Relaxed structures from a DFT study of the reaction Cl* + H* → HCl (ligand's removal by adsorbed hydrogen; following HCl → Cl* + H*) on bare Cu(111)

They can include metastable forms and reference structures, such as a clean host or a free molecule. Learned potentials proposed many of the starting structures, and made any amorphous part.

A slab (ClCu64H), relaxed in r2SCAN+rVV10 with the first 32 atoms held:
66
Lattice="10.07 0 0 -5.035 8.7209 0 0 0 20" pbc="T T F"
Cu 0 1.454 6
Cu 2.518 1.454 6
Cu 5.035 1.454 6
Cu 7.553 1.454 6
Cu -1.259 3.634 6
Cu 1.259 3.634 6
Cu 3.776 3.634 6
Cu 6.294 3.634 6
Cu -2.517 5.814 6
Cu 0 5.814 6
Cu 2.517 5.814 6
Cu 5.035 5.814 6
Cu -3.776 7.994 6
Cu -1.259 7.994 6
Cu 1.259 7.994 6
Cu 3.776 7.994 6
Cu 1.259 0.727 8.056
Cu 3.776 0.727 8.056
Cu 6.294 0.727 8.056
Cu 8.811 0.727 8.056
Cu 0 2.907 8.056
Cu 2.517 2.907 8.056
Cu 5.035 2.907 8.056
Cu 7.552 2.907 8.056
Cu -1.259 5.087 8.056
Cu 1.259 5.087 8.056
Cu 3.776 5.087 8.056
Cu 6.294 5.087 8.056
Cu -2.518 7.267 8.056
Cu 0 7.267 8.056
Cu 2.518 7.267 8.056
Cu 5.035 7.267 8.056
Cu 2.512 0.007 10.093
Cu 5.037 0.007 10.111
Cu 7.541 0.007 10.11
Cu 10.065 0.007 10.09
Cu 1.255 2.187 10.088
Cu 3.786 2.173 10.123
Cu 6.29 2.185 10.129
Cu 8.787 2.184 10.134
Cu -0.014 4.356 10.1
Cu 2.508 4.362 10.083
Cu 5.038 4.36 10.107
Cu 7.547 4.362 10.069
Cu -3.774 6.536 10.11
Cu -1.27 6.533 10.107
Cu 3.769 6.542 10.091
Cu 1.253 6.563 10.116
Cu 0.014 1.46 12.123
Cu 2.495 1.458 12.13
Cu 1.252 3.636 12.125
Cu 3.759 3.652 12.124
Cu 0.006 5.812 12.123
Cu 2.518 5.802 12.123
Cu 5.011 5.829 12.131
Cu -3.781 7.996 12.132
Cu -1.299 7.979 12.104
Cu 3.804 7.98 12.107
Cu 4.98 1.486 12.186
Cu 7.598 1.457 12.183
Cu -1.261 3.656 12.179
Cu 6.292 3.679 12.156
Cu -2.527 5.813 12.188
Cu 1.251 7.948 12.183
H 7.549 4.361 13.134
Cl 6.276 0.741 14

A slab (ClCu64H), relaxed in r2SCAN+rVV10 with the first 32 atoms held:
66
Lattice="10.07 0 0 -5.035 8.7209 0 0 0 20" pbc="T T F"
Cu 0 1.454 6
Cu 2.518 1.454 6
Cu 5.035 1.454 6
Cu 7.553 1.454 6
Cu -1.259 3.634 6
Cu 1.259 3.634 6
Cu 3.776 3.634 6
Cu 6.294 3.634 6
Cu -2.517 5.814 6
Cu 0 5.814 6
Cu 2.517 5.814 6
Cu 5.035 5.814 6
Cu -3.776 7.994 6
Cu -1.259 7.994 6
Cu 1.259 7.994 6
Cu 3.776 7.994 6
Cu 1.259 0.727 8.056
Cu 3.776 0.727 8.056
Cu 6.294 0.727 8.056
Cu 8.811 0.727 8.056
Cu 0 2.907 8.056
Cu 2.517 2.907 8.056
Cu 5.035 2.907 8.056
Cu 7.552 2.907 8.056
Cu -1.259 5.087 8.056
Cu 1.259 5.087 8.056
Cu 3.776 5.087 8.056
Cu 6.294 5.087 8.056
Cu -2.518 7.267 8.056
Cu 0 7.267 8.056
Cu 2.518 7.267 8.056
Cu 5.035 7.267 8.056
Cu 2.512 0.003 10.094
Cu 5.03 0.002 10.092
Cu 7.546 0.021 10.115
Cu 10.061 0.003 10.094
Cu 1.253 2.186 10.094
Cu 3.772 2.195 10.106
Cu 6.291 2.196 10.129
Cu 8.799 2.186 10.114
Cu -0.023 4.354 10.116
Cu 2.523 4.365 10.097
Cu 5.047 4.354 10.094
Cu 7.537 4.354 10.13
Cu -1.263 6.543 10.091
Cu 1.257 6.541 10.085
Cu 3.775 6.533 10.097
Cu 6.278 6.536 10.105
Cu 0.024 1.439 12.111
Cu 4.997 1.421 12.111
Cu 2.51 1.458 12.133
Cu 1.273 3.638 12.119
Cu 0.002 5.831 12.126
Cu 2.493 5.829 12.123
Cu -2.509 5.862 12.11
Cu -3.785 7.997 12.134
Cu -1.27 7.999 12.134
Cu 1.243 7.983 12.126
Cu 3.779 7.979 12.118
Cu 7.543 1.401 12.18
Cu 3.761 3.643 12.175
Cu -1.22 3.665 12.183
Cu 6.244 3.66 12.242
Cu 5.021 5.824 12.175
H 4.949 4.41 13.143
Cl 7.678 2.833 14.02

A slab (ClCu64H), relaxed in r2SCAN+rVV10 with the first 32 atoms held:
66
Lattice="10.07 0 0 -5.035 8.7209 0 0 0 20" pbc="T T F"
Cu 0 1.454 6
Cu 2.518 1.454 6
Cu 5.035 1.454 6
Cu 7.553 1.454 6
Cu -1.259 3.634 6
Cu 1.259 3.634 6
Cu 3.776 3.634 6
Cu 6.294 3.634 6
Cu -2.517 5.814 6
Cu 0 5.814 6
Cu 2.517 5.814 6
Cu 5.035 5.814 6
Cu -3.776 7.994 6
Cu -1.259 7.994 6
Cu 1.259 7.994 6
Cu 3.776 7.994 6
Cu 1.259 0.727 8.056
Cu 3.776 0.727 8.056
Cu 6.294 0.727 8.056
Cu 8.811 0.727 8.056
Cu 0 2.907 8.056
Cu 2.517 2.907 8.056
Cu 5.035 2.907 8.056
Cu 7.552 2.907 8.056
Cu -1.259 5.087 8.056
Cu 1.259 5.087 8.056
Cu 3.776 5.087 8.056
Cu 6.294 5.087 8.056
Cu -2.518 7.267 8.056
Cu 0 7.267 8.056
Cu 2.518 7.267 8.056
Cu 5.035 7.267 8.056
Cu 2.511 0.002 10.096
Cu 5.033 0.017 10.108
Cu 7.542 0.015 10.107
Cu 10.064 0.003 10.096
Cu 1.253 2.187 10.091
Cu 3.783 2.175 10.116
Cu 6.287 2.199 10.141
Cu 8.791 2.175 10.114
Cu -0.005 4.365 10.089
Cu 2.511 4.367 10.09
Cu 5.037 4.355 10.11
Cu 7.538 4.355 10.109
Cu -3.782 6.55 10.084
Cu -1.28 6.534 10.109
Cu 1.253 6.548 10.085
Cu 3.787 6.534 10.109
Cu 0.01 1.456 12.13
Cu 2.495 1.456 12.13
Cu -1.223 3.647 12.109
Cu 1.253 3.641 12.132
Cu 3.728 3.649 12.111
Cu -0.006 5.819 12.126
Cu 2.511 5.821 12.126
Cu -3.784 8.017 12.124
Cu -1.277 7.987 12.119
Cu 1.252 7.963 12.114
Cu 3.781 7.987 12.12
Cu 4.985 1.441 12.186
Cu 7.59 1.44 12.183
Cu 6.289 3.674 12.244
Cu -2.523 5.829 12.176
Cu 5.026 5.832 12.174
H 6.288 5.184 13.134
Cl 6.285 2.025 14.035

A slab (ClCu64H), relaxed in r2SCAN+rVV10 with the first 32 atoms held:
66
Lattice="10.07 0 0 -5.035 8.7209 0 0 0 20" pbc="T T F"
Cu 0 1.454 6
Cu 2.518 1.454 6
Cu 5.035 1.454 6
Cu 7.552 1.454 6
Cu -1.259 3.634 6
Cu 1.259 3.634 6
Cu 3.776 3.634 6
Cu 6.294 3.634 6
Cu -2.518 5.814 6
Cu 0 5.814 6
Cu 2.518 5.814 6
Cu 5.035 5.814 6
Cu -3.776 7.994 6
Cu -1.259 7.994 6
Cu 1.259 7.994 6
Cu 3.776 7.994 6
Cu 1.259 0.727 8.056
Cu 3.776 0.727 8.056
Cu 6.294 0.727 8.056
Cu 8.811 0.727 8.056
Cu 0 2.907 8.056
Cu 2.518 2.907 8.056
Cu 5.035 2.907 8.056
Cu 7.552 2.907 8.056
Cu -1.259 5.087 8.056
Cu 1.259 5.087 8.056
Cu 3.776 5.087 8.056
Cu 6.294 5.087 8.056
Cu -2.518 7.267 8.056
Cu 0 7.267 8.056
Cu 2.518 7.267 8.056
Cu 5.035 7.267 8.056
Cu 2.516 0.016 10.113
Cu 5.031 0.017 10.11
Cu 7.546 0 10.091
Cu 10.06 0.001 10.095
Cu 1.265 2.178 10.116
Cu 3.773 2.182 10.12
Cu 6.277 2.196 10.133
Cu 8.804 2.182 10.087
Cu -0.007 4.366 10.088
Cu 2.521 4.359 10.113
Cu 5.018 4.356 10.108
Cu 7.547 4.361 10.081
Cu -1.283 6.533 10.108
Cu 1.251 6.547 10.083
Cu 3.787 6.537 10.117
Cu 6.289 6.544 10.082
Cu -0.022 1.453 12.128
Cu 7.561 1.451 12.123
Cu -1.252 3.627 12.117
Cu 1.218 3.657 12.117
Cu -0.008 5.818 12.125
Cu 2.502 5.834 12.123
Cu -3.795 8.006 12.113
Cu -1.265 7.962 12.112
Cu 1.261 7.987 12.127
Cu 3.767 7.998 12.131
Cu 2.473 1.438 12.187
Cu 5.065 1.431 12.186
Cu 3.744 3.671 12.171
Cu 6.319 3.655 12.163
Cu -2.526 5.815 12.181
Cu 5.033 5.831 12.175
H 6.28 5.093 13.116
Cl 3.786 2.192 14.012

A slab (ClCu64H), relaxed in r2SCAN+rVV10 with the first 32 atoms held:
66
Lattice="10.07 0 0 -5.035 8.7209 0 0 0 22.5" pbc="T T F"
Cu 0 1.454 6
Cu 2.518 1.454 6
Cu 5.035 1.454 6
Cu 7.553 1.454 6
Cu -1.259 3.634 6
Cu 1.259 3.634 6
Cu 3.776 3.634 6
Cu 6.294 3.634 6
Cu -2.517 5.814 6
Cu 0 5.814 6
Cu 2.517 5.814 6
Cu 5.035 5.814 6
Cu -3.776 7.994 6
Cu -1.259 7.994 6
Cu 1.259 7.994 6
Cu 3.776 7.994 6
Cu 1.259 0.727 8.056
Cu 3.776 0.727 8.056
Cu 6.294 0.727 8.056
Cu 8.811 0.727 8.056
Cu 0 2.907 8.056
Cu 2.517 2.907 8.056
Cu 5.035 2.907 8.056
Cu 7.552 2.907 8.056
Cu -1.259 5.087 8.056
Cu 1.259 5.087 8.056
Cu 3.776 5.087 8.056
Cu 6.294 5.087 8.056
Cu -2.518 7.267 8.056
Cu 0 7.267 8.056
Cu 2.518 7.267 8.056
Cu 5.035 7.267 8.056
Cu 2.512 0.007 10.091
Cu 5.036 0.008 10.11
Cu 7.541 0.008 10.109
Cu 10.063 0.007 10.087
Cu 1.254 2.188 10.085
Cu 3.785 2.174 10.12
Cu 6.289 2.185 10.128
Cu 8.787 2.184 10.131
Cu -0.014 4.357 10.098
Cu 2.507 4.363 10.081
Cu 5.037 4.361 10.106
Cu 7.546 4.362 10.068
Cu -1.271 6.534 10.106
Cu 3.768 6.542 10.089
Cu 6.295 6.536 10.108
Cu 1.253 6.564 10.115
Cu 0.013 1.461 12.121
Cu 2.494 1.46 12.128
Cu 1.251 3.637 12.123
Cu 3.758 3.653 12.123
Cu 0.004 5.814 12.122
Cu 2.517 5.804 12.122
Cu 5.009 5.83 12.128
Cu -3.783 7.998 12.129
Cu -1.3 7.981 12.101
Cu 3.803 7.981 12.105
Cu 4.979 1.488 12.183
Cu 7.597 1.459 12.182
Cu -1.262 3.659 12.177
Cu 6.291 3.682 12.154
Cu -2.528 5.815 12.186
Cu 1.251 7.949 12.181
H 7.548 4.363 13.128
Cl 6.275 0.745 13.997
